First-principles data

Sr4O2TeSe (Amm2); r²SCAN0 (remark: doubtful: it includes the strain energy of another functional's geometry); mixing energy relative to Sr2OTe and Sr2OSe in the Cmcm structure: 8.653 meV per atom